Calculated properties

Formula  Symmetry  System  Functional  Remark  Result
a-As2Se3  -  reaction As-As + HCl → As-Cl + H-As of one molecule with one As-As bond, d(As–As) = 2.5 Å for a single typical bond, attacked As: 2 Se, 1 As, leaving As: 2 Se, 1 As, at 89/101° to the bond  PBE0-D3(BJ) on r2SCAN+rVV10 geometries  the same calculation in r2SCAN+rVV10 missed its lab check on reaction energies; a learned potential made the glass  E(product) − E(empty glass) − E(free molecule) 0.27 eV
α-PdCl2 (110)  -  reaction Pd(OCH3)* + Cl* → Pd vacancy + PdCl(OCH3)(g) at a top Pd atom (originally bonded to 4 Cl), lateral cell area of 1.55 nm²  r2SCAN+rVV10  not checked against measurements  desorption energy (E_des) of the etch product 5.17 eV
wurtzite gallium(III) nitride  -  complex of a beryllium dopant on a gallium site and a nitrogen vacancy, charge 0, atom: Ga with 3 N at 1.96 Å, 1.9 Å from the defect  r2SCAN ΔSCF  such values missed their lab check, which had only other elements  binding-energy shift of the Ga 2p photoemission peak from its position in the defect-free material 0.12 eV; initial-state contribution to the Ga 2p core-level shift relative to the perfect crystal 0.47 eV; screening contribution to the Ga 2p binding-energy shift with respect to the pristine crystal -0.35 eV
MoSi2  I4/mmm  cleavage through a sheet of Al on Si sites in the (001) plane, C11b structure, 2.44 Al per nm² or 1 per 4 primitive cells of the plane, neutral cell, cut between atomic planes 1.33 Å apart, with Si outermost on both sides  PBEsol on rescaled r2SCAN geometries  not checked against measurements  relaxed ΔW_sep per Al atom (bulk-to-surface E_seg, negative if embrittling) -0.28 eV; relative change in relaxed W_sep vs. the pure crystal -2.1 %; ideal work of separation to form two relaxed surfaces 5.17 J/m^2
Mo(CH2CHCHCH2) adsorbed on Mo(110) with an O precoverage of 8.0 nm⁻²  -  simulation cell of 1.12 nm² in the surface plane  r2SCAN+rVV10//rev-vdW-DF2  the same calculation in rev-vdW-DF2 missed its lab check on clean surfaces  E_form (ref. Mo(s), CH4(g), H2(g)) 4.89 eV
SiF3I_ads → SiF2I_ads + F_ads on silicon-terminated Mo5Si3(110)  -  -  RPBE//rev-vdW-DF2  the saddle is mainly another motion than the bond's breaking  apparent activation energy relative to the gas-phase reactant 1.55 eV
NO/HfSi(210) adsorption system (Si-terminated surface, crystal axes chosen so that b < c < a)  -  -  rev-vdW-DF2  -  change in zero-point energy upon adsorption 0.06 eV; adsorbate net charge from Bader charge analysis -1.82 e; ΔΦ upon adsorption (1 adsorbate per 1.07 nm²) 0.44 eV; wavenumber of the stiffest harmonic adsorbate mode 873 cm⁻¹
amorphous mixed oxide of indium, gallium and zinc in the atomic proportions 1:3:6  -  Zn atom (bonded to 4 O; 2.49 Å from the defect) at interstitial H (charge -1; as a hydroxyl; nearest metals Zn at 2.5 Å, Zn at 2.6 Å, In at 2.7 Å, In at 2.8 Å and In at 3.1 Å)  LAK on r2SCAN geometries  such values missed their lab check; a learned potential made the glass; metals trap two of the electrons, and in HSE06 such forms are almost never as stable as charge +1  C_Q (e²qQ/h) of ⁶⁷Zn 29.1 MHz
amorphous mixed oxide of indium, gallium and zinc in the atomic proportions 2:3:1  -  Ga atom (neighbours O at 1.88, 1.91, 1.98 and 2.06 Å; H at 1.70 Å; nearest metal Ga at 3.25 Å; 1.7 Å from the defect) at interstitial H (charge -1; as H on metal; nearest metals Ga at 1.7 Å, In at 2.2 Å, Ga at 2.8 Å, Zn at 2.9 Å and In at 3.0 Å)  LAK ΔSCF on r2SCAN geometries  not checked against measurements; a learned potential made the glass; usually not the lowest form at this charge; includes a lasting rearrangement of the glass; without the cell's charged background, about 0.2 eV higher per unit of positive charge  ΔBE(Ga 2p) relative to the Ga mean in the defect-free film -0.17 eV
diamond cubic silicon  -  complex of platinum at a substitutional site and lithium at an interstitial site, charge 0, spin 1/2, about C1 symmetry, nucleus: Pt with 4 Si at 2.34 to 2.36 Å and 1 Li at 2.50 Å, part of the defect and with the most spin  PBEsol on HSE06 geometries  transition-metal guests' couplings missed their lab check; the ground state is unsure; much of the isotropic part may be the PAW potential's error; the orbital term is left out, and may be large  average of the three principal values of the ¹⁹⁵Pt hyperfine tensor -98.8 MHz
zinc-doped GaSb (F-43m) with a dopant concentration of 5.5×10²⁰ atoms/cm³ (3.12% of the gallium replaced)  -  ordered neutral dopants, r2SCAN+rVV10 lattice parameters of the pristine host, spin-orbit coupling neglected  LAK on r2SCAN geometries  not checked against measurements  valence band maximum relative to the Fermi level 0.250 eV; distance of the Fermi level below the bottom of the conduction band 1.002 eV
unmodified (001) face of monoclinic-phase WO3  -  etch step *W + *OH + HBr(g) → *W-Br + H2O(g) (HBr turning OH into H2O; once the site has reacted with 1 HBr), lateral cell area of 1.08 nm²  HSE06-D3(BJ)//r2SCAN+rVV10  not checked against measurements; a better way to the gas may need less; a higher saddle may lie on the way; no saddle was found  overall barrier including desorption (largest rise from any state to a later one) 0.96 eV
gaseous NbC13H31O5 in the saturated vapor over solid Nb2(OiPr)8(OMe)2  -  hypothetical molecular crystal built by substitution in the Ta analogue's structure, P-1, 1 f.u. in the primitive cell  r2SCAN-D4//rev-vdW-DF2  the same calculation in rev-vdW-DF2 missed its lab check on differences between like compounds; melting and decomposition are ignored; this method overstates metal-organics' vapor pressures, on average over tenfold; a very soft mode may overstate the entropy and pressure  mole fraction at T(P_vap = 1 Torr) 0.85
4H-silicon carbide  P63mc  complex of a gallium dopant on a silicon site and oxygen at an interstitial site, 4H, Si(k) site, q = 0, S = 1/2, approx. Cs symmetry  HSE06  -  total spin population on the C atoms 0.83 electrons; total spin population on the Ga atoms 0.01 electrons; total spin population on the O atoms 0.10 electrons; total spin population on the Si atoms 0.07 electrons
monoclinic hafnium dioxide  -  complex of a magnesium dopant on a hafnium site and a niobium dopant on a hafnium site, charge 0, spin 1/2, about C1 symmetry, nucleus: Hf with 7 O at 2.06 to 2.23 Å, 2.23 Å from the atom with the most spin  r2SCAN on HSE06 geometries  this charge is never the stable one; the isotropic part lacks core polarization  Hf-177 isotropic HFCC -16.9 MHz; ¹⁷⁷Hf dipolar HFC A_dip (A∥ = A_iso + 2A_dip) -0.49 MHz
oxidative attack of H2O2 on the In–Sb bond of the InCl2(H2O)–SbH2 cluster model of InSb in water  -  3 additional explicit water molecules, 1 M etchant, stepwise oxidation  PBE0-D3(BJ)/SMD//B3LYP-D4  this method missed its lab check; the metal has fewer neighbors than in many solids, so may react far more easily than its film; the metal may hold too few waters; ωB97M-V's barriers on metals are below measured ones  free energy of activation ΔG_act (25 °C, max. rise from reactants or any prior minimum) 108.0 kJ/mol; log10 of the pseudo-first-order Eyring rate constant per bond in s⁻¹ at 25 °C and 1 mol/L etchant -6.1
amorphous Ga-Zn-O with Ga:Zn = 2:1  -  Ga atom (bonded to 4 O; 2.54 Å from the defect) at interstitial H (charge -1; as a hydroxyl; nearest metals Ga at 2.3 Å, Zn at 2.4 Å, Ga at 2.5 Å, Ga at 2.5 Å and Zn at 2.7 Å)  r2SCAN  such values missed their lab check; a learned potential made the glass; metals trap two of the electrons; includes a lasting rearrangement of the glass  ⁷¹Ga C_Q 13.1 MHz; EFG asymmetry parameter η 0.67
oxidative attack of H2SO5 on the Si–Ge bond of the Si(GeH3)3–GeH3 cluster model of SiGe in water  -  one-step oxidation by 1 molar preassociated etchant with 3 added explicit waters  ωB97M-V/SMD//B3LYP-D4  this method missed its lab check; probably too high, as this functional overestimates saddles with a long O-O bond; ωB97M-V's barriers for Ge and SiGe are far above those from measured etch rates  free energy of activation ΔG_act (25 °C, max. rise from reactants or any prior minimum) 140.2 kJ/mol; log10(k_Eyring/s⁻¹) per bond at 25 °C with 1 mol/L pre-associated etchant -11.8
bond-breaking step CH3CH2I* → CH2CH2I* + hydrogen adatom on ruthenium (0001) with a preadsorbed CH2CHCHCH2 density of 2.0 nm⁻²  -  simulation cell of 1.02 nm² in the surface plane  rev-vdW-DF2  this method missed its lab check on clean surfaces' barriers; the saddle is mainly another motion than the bond's breaking; further bonds break past the saddle; the top lies below the separated reactants or products  energy barrier for the surface reaction from the adsorbed initial state 0.16 eV
Cl_O in amorphous Ga-Zn oxide (Ga:Zn = 5:1)  -  on a threefold O site with Ga neighbors at 1.79, 1.88 and 1.91 Å in the pristine host, Fermi energy at the conduction band edge, with respect to ½Cl2 and ½O2  HISS  a learned potential made the glass; not checked against measurements; one site in one model; the ion has left its site, so it's more like an interstitial near a neutral vacancy  E^f (q = -1) 1.82 eV
amorphous mixed oxide of indium, gallium and zinc in the atomic proportions 2:1:2  -  Ga atom (bonded to 4 O; 3.54 Å from the defect) at an O vacancy (charge +2; the missing O was bonded to 2 In, 1 Ga and 1 Zn; nearest metals Ga at 1.6 Å, Zn at 1.9 Å, In at 2.5 Å, In at 2.7 Å and In at 3.3 Å)  HSE06 on r2SCAN geometries  such values missed their lab check; a learned potential made the glass; includes a lasting rearrangement of the glass  ⁷¹Ga C_Q -23.5 MHz
Si4O5N2/Si(001)  -  Si dangling bond (backed by three Si, a model of the Pb1 centre) with added Br near the interface, in the silicon, 1.1 Å away from interface 2  r2SCAN  one site in one model; the site was built around H, so may be tight; a lower structure may be missing; not checked against measurements  binding energy of Br relative to a free Br atom (positive if bound), charge state 0 before and after binding 1.60 eV; binding energy Eb with respect to a free Br atom (EF at the Si VBM, Eb > 0 if bound) 1.60 eV; binding energy relative to an isolated Br atom with the Fermi level at Si midgap (positive = bound) 1.60 eV; energy gained on binding a free bromine atom when the Fermi level lies at the conduction band minimum of silicon 1.60 eV
gaseous Al(iBu)2  -  name: diisobutylaluminium  G0W0@ωB97X-D3(BJ)//ωB97X-D3(BJ)  not checked against measurements  binding energy of occupied level 1, counted from the highest, with levels of like energy grouped 7.0 eV; binding energy of occupied level 2, counted from the highest, with levels of like energy grouped 9.0 eV; binding energy of occupied level 3, counted from the highest, with levels of like energy grouped 9.4 eV; binding energy of occupied level 4, counted from the highest, with levels of like energy grouped 11.2 eV; binding energy of occupied level 5, counted from the highest, with levels of like energy grouped 11.6 eV; binding energy of occupied level 6, counted from the highest, with levels of like energy grouped 11.7 eV
diffusion of the Si vacancy along the coincidence interface of tetragonal MoSi2(110) with Si-terminated 3C-SiC(111)  -  matched at 4:9 surface cells, rotated by 0.1°, SiC strained by -2% and -2.3%  r2SCAN  this method missed its lab check; an idealized interface  segregation energy referenced to the identical defect in bulk MoSi2 (negative values favor segregation) -0.69 eV